Computed values

## WBS$_4$ (P2$_1$, No. 4)
r2SCAN+rVV10 results
atomic volume: 19.5 Å³ per atom

## Zn$_2$Be$_8$PoTe$_9$ (P1, No. 1)
r2SCAN+rVV10 results
atomic volume: 23.7 Å³ per atom